First-principles data

At the DFT-PBEsol level, CdIn4Se7 (space group C2/c) shows a ΔHf of -0.44 eV atom⁻¹.
According to DFT-r2SCAN, CsLuZnF6 (space group P312) has a ΔHf of -3.43 eV atom⁻¹.
According to r2SCAN+SOC, La8Y2Sb2SeS3 (space group C2/m) (remark: doubtful: it includes the strain energy of another functional's geometry) has a ΔHf of -1.31 eV atom⁻¹.
According to vdW-DF-cx, Sn4S6SeTe (space group P3m1) (remark: doubtful: it includes the strain energy of another functional's geometry) has a ΔHf of -0.53 eV atom⁻¹.
According to DFT-PBEsol, CaZrN2O8 (space group P-3) has a ΔHf of -1.39 eV atom⁻¹.
At the DFT-r2SCAN level, Pd9AlSn2 (space group P4/mmm) shows a ΔHf of -0.53 eV atom⁻¹.
According to DFT-r2SCAN, Ta4FeCu3 (space group P4/mmm) has a ΔHf of 0.16 eV atom⁻¹.
According to DFT (LDA), NaLiZnS2 (space group P3m1) (remark: doubtful: it includes the strain energy of another functional's geometry) has a ΔHf of -1.16 eV atom⁻¹.
At the DFT (LDA) level, BaCaMg4Sb4 (space group Cmme) (remark: doubtful: it includes the strain energy of another functional's geometry) shows a ΔHf of -0.69 eV atom⁻¹.
At the mBEEF level, Fe4Co3 (space group I4/mmm) (remark: doubtful: it includes the strain energy of another functional's geometry) shows a ΔHf of -0.23 eV atom⁻¹.
At the r2SCAN+D3(BJ) level, Nb4S6TeSe (space group Pm) shows a ΔHf of -1.13 eV atom⁻¹.
According to DFT-PBEsol, Hf5Ru3 (space group P4/mmm) has a ΔHf of -0.54 eV atom⁻¹.
At the DFT-HSE06 level, RbAgHgS2 (space group I-4m2) shows a ΔHf of -0.51 eV atom⁻¹.
At the mBEEF level, La4In2O (space group I4/mmm) shows a ΔHf of -1.24 eV atom⁻¹.
According to MS-PBEl, HfZrAg (space group I4mm) has a ΔHf of -0.16 eV atom⁻¹.
According to TM, Mg4Sc2N (space group I4/mmm) has a ΔHf of -0.09 eV atom⁻¹.
According to DFT-HSE06, SnSb4Se7 (space group P-3m1) (remark: doubtful: it includes the strain energy of another functional's geometry) has a ΔHf of -0.25 eV atom⁻¹.
At the RPA@r2SCAN level, CaTaNO2 (space group I4/mcm) shows a ΔHf of -2.54 eV atom⁻¹.
At the SevenNet-0 (machine-learned potential) level, Sc2Pt6B (space group Fm-3m) shows a ΔHf of -0.99 eV atom⁻¹.
At the MS-PBEl level, GaInCr2O8 (space group P-3m1) shows a ΔHf of -1.47 eV atom⁻¹.
According to DFT-PBEsol, Pb2ZnGe2O7 (space group P-421m) has a ΔHf of -1.50 eV atom⁻¹.
According to r2SCAN+rVV10, Y3Pd2Mg (space group P4/mmm) (remark: doubtful: it includes the strain energy of another functional's geometry) has a ΔHf of -0.64 eV atom⁻¹.
According to DFT-HSE06, CaSnC2O6 (space group R-3) has a ΔHf of -1.83 eV atom⁻¹.
At the DFT-PBEsol level, In2MnZnF6 (space group Fm-3m) shows a ΔHf of -2.00 eV atom⁻¹.
At the HSE06+D3(BJ) level, TiSn3SSe7 (space group Pm) (remark: doubtful: it includes the strain energy of another functional's geometry) shows a ΔHf of -0.62 eV atom⁻¹.
According to DFT-HSE06, Hf3Ru4Zn (space group R-3m) has a ΔHf of -0.78 eV atom⁻¹.
According to vdW-DF-cx, BaScP2O8 (space group P-3m1) has a ΔHf of -2.73 eV atom⁻¹.
According to DFT-PBEsol, Ca2VO4 (space group Pbam) (FM state) has a ΔHf of -2.79 eV atom⁻¹.
According to RPA@r2SCAN, VRu2WN4 (space group P3m1) has a ΔHf of 0.06 eV atom⁻¹.
According to SevenNet-l3i5 (machine-learned potential), Cs3KRb2Te6 (space group Imm2) (remark: doubtful: it relaxed to a cell whose proportions differ from the given one's by over 8%) has a ΔHf of -0.88 eV atom⁻¹.
According to DFT-PBEsol, Ir3PtAl4 (space group R-3m) has a ΔHf of -0.86 eV atom⁻¹.
At the rev-vdW-DF2 level, V2GaCl6 (space group C2/m) shows a ΔHf of -1.25 eV atom⁻¹.